MEAM (force field) run on rock-salt TiN (space group Fm-3m), (001) surface, 16.8 Å film finished: γ_surf = 1.77 J/m2
GGA-PBE run on AlInGa2Sb4 (space group Pm, monoclinic) finished: length of lattice vector a = 6.314 Å, unit-cell parameter b = 4.469 Å, c-axis lattice parameter = 8.966 Å, β (conventional cell) = 90.03 °
r²SCAN run on TaWTeS3, sheet finished: DOS within ~0.4 eV of EF = 0.394 states/eV per atom, alloy formation energy referenced to the corresponding TaWS4 and TaWTe4 sheets = 2.853 meV atom⁻¹
GGA-PBEsol run on PbCdS2 (space group R-3m, rhombohedral), (10-10) face, film thickness 3.5 Å finished: γ_surf = 0.51 J/m2
GGA-PBEsol run on Zn2Mn3O8 (space group P63mc, hexagonal), neutral O-site vacancy (next to 2 Mn and 1 Zn), 26-atom simulation cell (remark: doubtful: the moment doesn't fit the electron count, so bands are partly filled on this k-mesh) finished: computed widest DOS gap near the Fermi level EF = 0.445 eV, computed occupied-unoccupied gap = 0.000 eV
GGA-PBEsol run on IrAl (space group P3m1, trigonal), Si at the Al position (site 2 of 4), biaxial ε∥ = -3% on (0001), doping level 1/16 (remark: doubtful: it includes the strain energy of another functional's geometry) finished: substitution energy E_sub = 0.43 eV
PBE+D3(BJ) run on MoPBr (space group R3m, rhombohedral), 2D slab, 1L nanosheet (remark: doubtful) finished: CBM depth below vacuum = 3.14 eV
LDA run on Sn3GeSe8 (space group P-3m1, trigonal), 2D slab, 1L nanosheet finished: valence band maximum below the vacuum level = 6.15 eV
LDA run on PdPb2 (space group I4/mcm, tetragonal), (101) face, film thickness 4.4 Å finished: work function = 4.21 eV
GGA-PBEsol run on yuanjiangite (AuSn), (10-10) face, film thickness 7.5 Å finished: γ_surf = 0.72 J/m2
GGA-PBEsol run on Pt2AgZn (space group Pmmm, orthorhombic), In at the Ag position, +1% biaxial strain in the (100) plane ({100} in the parent tetragonal cell), 1/8 doping finished: length of lattice vector a = 2.810 Å, unit-cell parameter b = 3.705 Å, c-axis lattice parameter = 5.815 Å, doped-site bond distance d_avg, averaged over the 12 nearest neighbours = 2.822 Å, relative change in volume per atom = 0.514 %
PET-OMat-S (machine-learned potential) run on Fe2Co6NiSi3 (space group P-3m1) finished: Voigt–Reuss–Hill shear modulus = 62.47 GPa, Young's modulus (Voigt–Reuss–Hill average) = 170.0 GPa, elastic modulus C11 = 339.8 GPa, elastic modulus C12 = 155.7 GPa, elastic modulus C13 = 116.7 GPa, elastic modulus C33 = 369.4 GPa
GGA-PBE run on Ge3Si3N8 (space group Pm), neutral Si vacancy (site 2 of 3), 42-atom cell (remark: doubtful) finished: total spin moment ms of the cell = 4 μ_B
r²SCAN run on Ru2PtCoAl2 (space group P4mm), (110) surface, 6.2 Å film finished: magnetic moment = 0.60 μB per atom
GGA-PBEsol run on ZrTiO4 (space group P2/c) finished: atomic volume = 12.7 Å³/atom
r²SCAN run on Pd4Ni2Sn3 (space group Amm2, orthorhombic) finished: atomic volume = 16.2 Å³/atom